{"formula": "intermetallic MgRhCuGa", "sg": "#216", "xc": "HSE12s", "average volume per atom [Å³ per atom]": 14}
{"formula": "As1 P3", "sg": "#146", "xc": "DFT (r2SCAN)", "average volume per atom [Å³ per atom]": 21}
{"formula": "intermetallic ScAgZnAl", "sg": "#216", "case": "biaxially strained by +2% in the (001) plane", "xc": "DFT (LDA)", "average volume per atom [Å³ per atom]": 16}
{"formula": "Pd2Sn3", "sg": "P-3m1", "xc": "DFT-PBEsol", "average volume per atom [Å³ per atom]": 21}